BaAu12Al6 (R-3m) by r2SCAN meta-GGA => unscreened free-electron (Drude) plasma energy 5.20 eV, lowest of the three principal unscreened plasma energies 4.80 eV, Q_LSP (−ε′/ε″) at 633 nm 1.3, total solar absorptance of an opaque surface 22 %, luminous transmittance of a 10 nm thick film 27 %, spectral width of the hyperbolic regime 0.00 eV
ordered SrAg2In1.5Ga0.5 (P-4m2) by r2SCAN meta-GGA => unscreened free-electron (Drude) plasma energy 5.53 eV, lowest of the three principal unscreened plasma energies 4.29 eV, lowest plasmon energy 9.78 eV, Q_LSP (−ε′/ε″) at 633 nm 1.7, total solar absorptance of an opaque surface 25 %, luminous transmittance of a 10 nm thick film 43 %
TaCuGa (Amm2) by r2SCAN meta-GGA => unscreened free-electron (Drude) plasma energy 2.58 eV, lowest of the three principal unscreened plasma energies 2.06 eV, lowest plasmon energy 17.87 eV, Q_LSP (−ε′/ε″) at 633 nm 0.14, total solar absorptance of an opaque surface 42 %, luminous transmittance of a 10 nm thick film 25 %
ZrPdAl5 (P4/mmm) by r2SCAN meta-GGA => unscreened free-electron (Drude) plasma energy 4.90 eV, lowest of the three principal unscreened plasma energies 3.25 eV, lowest plasmon energy 16.34 eV, total solar absorptance of an opaque surface 43 %, luminous transmittance of a 10 nm thick film 24 %, spectral width of the hyperbolic regime 0.00 eV
Zr4GaGe7 (I-4m2) by r2SCAN meta-GGA => unscreened free-electron (Drude) plasma energy 2.90 eV, lowest of the three principal unscreened plasma energies 1.91 eV, lowest plasmon energy 17.61 eV, total solar absorptance of an opaque surface 43 %, luminous transmittance of a 10 nm thick film 15 %, spectral width of the hyperbolic regime 0.00 eV
BaAl3 (P6_3/mmc) by r2SCAN meta-GGA => unscreened free-electron (Drude) plasma energy 4.00 eV, lowest of the three principal unscreened plasma energies 2.35 eV, lowest plasmon energy 10.83 eV, total solar absorptance of an opaque surface 44 %, luminous transmittance of a 10 nm thick film 27 %, spectral width of the hyperbolic regime 0.02 eV
La3Ru2Pd (P4/mmm) by r2SCAN meta-GGA => unscreened free-electron (Drude) plasma energy 3.90 eV, lowest of the three principal unscreened plasma energies 2.18 eV, lowest plasmon energy 10.92 eV, total solar absorptance of an opaque surface 42 %, luminous transmittance of a 10 nm thick film 21 %, spectral width of the hyperbolic regime 0.00 eV
NbAgAu (P4/nmm) by r2SCAN meta-GGA => unscreened free-electron (Drude) plasma energy 5.33 eV, lowest of the three principal unscreened plasma energies 3.81 eV, lowest plasmon energy 10.61 eV, Q_LSP (−ε′/ε″) at 633 nm 0.31, total solar absorptance of an opaque surface 31 %, luminous transmittance of a 10 nm thick film 22 %
Zr3IrAl3 (Cmcm) by r2SCAN meta-GGA => unscreened free-electron (Drude) plasma energy 3.91 eV, lowest of the three principal unscreened plasma energies 2.44 eV, lowest plasmon energy 17.25 eV, Q_LSP (−ε′/ε″) at 633 nm 0.04, total solar absorptance of an opaque surface 44 %, luminous transmittance of a 10 nm thick film 28 %
RhAuZn (P6_3/mmc) by r2SCAN meta-GGA => unscreened free-electron (Drude) plasma energy 4.08 eV, lowest of the three principal unscreened plasma energies 3.66 eV, lowest plasmon energy 12.72 eV, Q_LSP (−ε′/ε″) at 633 nm 0.47, total solar absorptance of an opaque surface 40 %, luminous transmittance of a 10 nm thick film 25 %
Hf2CrIr (Fm-3m) by r2SCAN meta-GGA => unscreened free-electron (Drude) plasma energy 4.07 eV, lowest plasmon energy 13.84 eV, total solar absorptance of an opaque surface 45 %, luminous transmittance of a 10 nm thick film 20 %, average interband ε₂ between 800 and 2500 nm 28
LaAgAs (P63/mmc) by r2SCAN meta-GGA => unscreened free-electron (Drude) plasma energy 3.12 eV, lowest of the three principal unscreened plasma energies 2.53 eV, lowest plasmon energy 12.63 eV, total solar absorptance of an opaque surface 58 %, luminous transmittance of a 10 nm thick film 30 %, spectral width of the hyperbolic regime 0.00 eV
TaNb4Si3 (I4/mcm) by r2SCAN meta-GGA => unscreened free-electron (Drude) plasma energy 2.86 eV, lowest of the three principal unscreened plasma energies 2.70 eV, lowest plasmon energy 20.24 eV, total solar absorptance of an opaque surface 42 %, luminous transmittance of a 10 nm thick film 20 %, spectral width of the hyperbolic regime 0.00 eV
Ca2PaRh2 (C2/c) by r2SCAN meta-GGA => unscreened free-electron (Drude) plasma energy 2.31 eV, lowest of the three principal unscreened plasma energies 1.76 eV, lowest plasmon energy 12.76 eV, total solar absorptance of an opaque surface 49 %, luminous transmittance of a 10 nm thick film 33 %, spectral width of the hyperbolic regime 0.00 eV
VRhB3 (Cmcm) by r2SCAN meta-GGA => unscreened free-electron (Drude) plasma energy 3.76 eV, lowest of the three principal unscreened plasma energies 2.86 eV, lowest plasmon energy 23.46 eV, total solar absorptance of an opaque surface 44 %, luminous transmittance of a 10 nm thick film 22 %, spectral width of the hyperbolic regime 0.00 eV
ScPd4Al3 (R-3m) by r2SCAN meta-GGA => unscreened free-electron (Drude) plasma energy 5.96 eV, lowest of the three principal unscreened plasma energies 5.74 eV, lowest plasmon energy 15.66 eV, Q_LSP (−ε′/ε″) at 633 nm 0.22, total solar absorptance of an opaque surface 37 %, luminous transmittance of a 10 nm thick film 35 %
CaMg3Zn4 (Pmma) by r2SCAN meta-GGA => unscreened free-electron (Drude) plasma energy 5.74 eV, lowest of the three principal unscreened plasma energies 5.45 eV, lowest plasmon energy 11.36 eV, Q_LSP (−ε′/ε″) at 633 nm 1.5, total solar absorptance of an opaque surface 18 %, luminous transmittance of a 10 nm thick film 24 %
LaRhCu (Imma) by r2SCAN meta-GGA => unscreened free-electron (Drude) plasma energy 3.27 eV, lowest of the three principal unscreened plasma energies 3.12 eV, lowest plasmon energy 11.98 eV, total solar absorptance of an opaque surface 42 %, luminous transmittance of a 10 nm thick film 19 %, spectral width of the hyperbolic regime 0.00 eV
Pt6Cu5P (C2/m) by r2SCAN meta-GGA => unscreened free-electron (Drude) plasma energy 5.11 eV, lowest of the three principal unscreened plasma energies 4.39 eV, Q_LSP (−ε′/ε″) at 633 nm 0.13, total solar absorptance of an opaque surface 38 %, luminous transmittance of a 10 nm thick film 21 %, spectral width of the hyperbolic regime 0.00 eV
CaLa5Pt6 (Immm) by r2SCAN meta-GGA => unscreened free-electron (Drude) plasma energy 4.47 eV, lowest of the three principal unscreened plasma energies 3.99 eV, lowest plasmon energy 11.14 eV, total solar absorptance of an opaque surface 45 %, luminous transmittance of a 10 nm thick film 28 %, spectral width of the hyperbolic regime 0.00 eV
NbV3Ga2 (C2/m) by r2SCAN meta-GGA => unscreened free-electron (Drude) plasma energy 2.45 eV, lowest of the three principal unscreened plasma energies 2.27 eV, lowest plasmon energy 19.05 eV, total solar absorptance of an opaque surface 42 %, luminous transmittance of a 10 nm thick film 18 %, spectral width of the hyperbolic regime 0.00 eV
Ti4RuIr3 (Fmmm) by r2SCAN meta-GGA => unscreened free-electron (Drude) plasma energy 5.51 eV, lowest of the three principal unscreened plasma energies 4.57 eV, lowest plasmon energy 11.74 eV, total solar absorptance of an opaque surface 43 %, luminous transmittance of a 10 nm thick film 14 %, spectral width of the hyperbolic regime 0.00 eV
LaPt2Cu (R-3m) by r2SCAN meta-GGA => unscreened free-electron (Drude) plasma energy 4.81 eV, lowest of the three principal unscreened plasma energies 3.61 eV, lowest plasmon energy 11.24 eV, total solar absorptance of an opaque surface 43 %, luminous transmittance of a 10 nm thick film 24 %, spectral width of the hyperbolic regime 0.00 eV
Pd5BiSe (P4/mmm) by r2SCAN meta-GGA => unscreened free-electron (Drude) plasma energy 4.23 eV, lowest of the three principal unscreened plasma energies 3.99 eV, lowest plasmon energy 18.37 eV, Q_LSP (−ε′/ε″) at 633 nm 0.12, total solar absorptance of an opaque surface 42 %, luminous transmittance of a 10 nm thick film 23 %
SrCu10In (Pmmm) by r2SCAN meta-GGA => unscreened free-electron (Drude) plasma energy 5.49 eV, lowest of the three principal unscreened plasma energies 5.05 eV, lowest plasmon energy 8.95 eV, Q_LSP (−ε′/ε″) at 633 nm 0.95, total solar absorptance of an opaque surface 27 %, luminous transmittance of a 10 nm thick film 32 %
Zr2PTe2 (R-3m) by r2SCAN+rVV10 => unscreened free-electron (Drude) plasma energy 3.62 eV, lowest of the three principal unscreened plasma energies 1.93 eV, lowest plasmon energy 18.03 eV, total solar absorptance of an opaque surface 57 %, luminous transmittance of a 10 nm thick film 30 %, spectral width of the hyperbolic regime 0.21 eV
Ca2Pt2GaGe3 (Cm) by r2SCAN meta-GGA => unscreened free-electron (Drude) plasma energy 4.56 eV, lowest of the three principal unscreened plasma energies 4.25 eV, lowest plasmon energy 15.16 eV, total solar absorptance of an opaque surface 45 %, luminous transmittance of a 10 nm thick film 31 %, spectral width of the hyperbolic regime 0.00 eV
Ni2SnTe (P-6m2) by r2SCAN meta-GGA => unscreened free-electron (Drude) plasma energy 4.78 eV, lowest of the three principal unscreened plasma energies 4.12 eV, lowest plasmon energy 17.35 eV, total solar absorptance of an opaque surface 43 %, luminous transmittance of a 10 nm thick film 29 %, spectral width of the hyperbolic regime 0.00 eV
Ni2SbTe (P-3m1) by r2SCAN+rVV10 => unscreened free-electron (Drude) plasma energy 4.32 eV, lowest of the three principal unscreened plasma energies 2.58 eV, lowest plasmon energy 17.43 eV, Q_LSP (−ε′/ε″) at 633 nm 0.48, total solar absorptance of an opaque surface 39 %, luminous transmittance of a 10 nm thick film 33 %
LaMgAg (P-62m) by r2SCAN meta-GGA => unscreened free-electron (Drude) plasma energy 3.14 eV, lowest of the three principal unscreened plasma energies 2.67 eV, Q_LSP (−ε′/ε″) at 633 nm 0.65, total solar absorptance of an opaque surface 35 %, luminous transmittance of a 10 nm thick film 34 %, average interband ε₂ between 800 and 2500 nm 41
FeZn3 (Pm-3m) by r2SCAN meta-GGA => unscreened free-electron (Drude) plasma energy 6.96 eV, lowest plasmon energy 14.28 eV, total solar absorptance of an opaque surface 40 %, luminous transmittance of a 10 nm thick film 27 %, average interband ε₂ between 800 and 2500 nm 8.1
CaCuIn2 (Cmcm) by r2SCAN meta-GGA => unscreened free-electron (Drude) plasma energy 4.55 eV, lowest of the three principal unscreened plasma energies 4.22 eV, lowest plasmon energy 11.82 eV, Q_LSP (−ε′/ε″) at 633 nm 0.01, total solar absorptance of an opaque surface 39 %, luminous transmittance of a 10 nm thick film 19 %